Calculated properties

Task: estimate the HSE result for tetragonal ordered Mg0.25Zn0.75Co (space group P4/mmm, #123).
Answer: magnetic moment 0.88 μB per atom

Q: What does r²SCAN give for monoclinic ordered KAl0.5Ga0.5S2 (space group C2, #5) (remark: doubtful)?
A: The hole mass (harmonic mean over directions) is 2.664 m_e.

Q: What does GGA-PBEsol give for monoclinic Bi4Ag2Ba3 (space group C2/m, #12)?
A: The density is 7.910 g/cm³, the mean distance to the nearest neighbour is 3.067 Å, the lattice constant a is 12.87 Å, the lattice constant b is 5.015 Å, the lattice constant c is 9.844 Å and the β of the conventional cell is 104.7 °.

Task: estimate the vdW-DF-cx result for cubic In2Si (space group Fm-3m, #225).
Answer: formation energy 0.24 eV per atom

Task: estimate the HSE result for rhombohedral ordered Rb1.5KLi0.5As (space group R-3m, #166) (using the Rb3K2LiSb2 cell parameters).
Answer: mean distance to the nearest neighbour 3.273 Å and mean distance from the As site to its first shell of neighbours 2.555 Å

Task: estimate the SevenNet-0 (machine-learned potential) result for monoclinic Sn3In5AuNi3 (space group Cm, #8).
Answer: volume 21.4 Å³ per atom

Q: What does GGA-PBEsol give for orthorhombic AlMn (space group Imma, #74) (ferromagnetic)?
A: The magnetic moment is 0.65 μB per atom.

Q: What does SOGGA11 give for rhombohedral SnZrHfS6 (space group R-3, #148)?
A: The hole mass (harmonic mean over directions) is 1.185 m_e.

Q: What does DFT-LDA give for triclinic C2H7N3O2 (space group P-1, #2)?
A: The hole mass (harmonic mean over directions) is 3.593 m_e.

Task: estimate the PET-OMat-S (machine-learned potential) result for trigonal V2YO6 (space group P-31m, #162).
Answer: volume 11.9 Å³ per atom

Q: What does GGA-PBEsol give for rhombohedral Zr5Si2C3 (space group R-3m, #166)?
A: The calculated band gap is 0.00 eV.

Task: estimate the GGA-PBEsol result for tetragonal Ga4ZnNi3Sr2 (space group P-4m2, #115).
Answer: lowest optical phonon at the zone centre (negative if imaginary) 48.55 cm⁻¹

Task: estimate the DFT-LDA result for tetragonal HgRuBa2N (space group P4/mmm, #123).
Answer: formation energy -0.55 eV per atom

Task: estimate the GW (G0W0@r2SCAN) result for CsAgCdSe2 (space group I-4m2) (on the lattice of CsAgCdTe2).
Answer: calculated smallest direct gap 1.715 eV and median energy of the optical transitions 5.974 eV

Task: estimate the rVV10 result for triclinic C6H6N2O2Te (space group P-1, #2).
Answer: volume 11.4 Å³ per atom

Task: estimate the HSE result for monoclinic ordered Ga2S2Se0.5Te0.5 (space group C2/m, #12) (pressurized to 3 GPa).
Answer: calculated band gap 0.00 eV